crystal & symmetry & system & method & N(E) within ~0.4 eV of EF [states/eV per atom] \\
\hline
rock-salt CZr & - & point defect Ir_Zr, 1 in 16 & LDA+U+SOC & 0.272 \\
orthorhombic Au2BiIn & Pmmn, orthorhombic & - & vdW-DF3-opt2 & 0.391 \\